{"formula": "amorphous Ga-Zn oxide (Ga:Zn = 1:1)", "case": "defect-free", "xc": "HSE06 ΔSCF on r2SCAN geometries", "remark": "such values missed their lab check; a learned potential made the glass", "Δ⟨E_B(O 1s) − E_B(Ga 2p)⟩ relative to crystalline β-Ga2O3, mean of 8 quenched samples [eV]": -0.13, "mean O 1s minus Ga 2p BE difference, change relative to crystalline β-Ga2O3 (min over 8 quenched samples) [eV]": -0.24, "highest value over 8 quenched samples of the change in the mean O 1s less Ga 2p binding-energy difference relative to crystalline β-Ga2O3 [eV]": -0.01, "1σ spread of the change in the mean binding energy difference (O 1s − Ga 2p) across 8 quenched samples [eV]": 0.07, "sample-averaged shift (8 quenched samples) in the mean O 1s minus Zn 2p binding-energy difference, referenced to crystalline ZnO [eV]": -0.15, "Δ(mean ΔBE O 1s − Zn 2p) vs crystalline ZnO, lowest among 8 quenched samples [eV]": -0.27}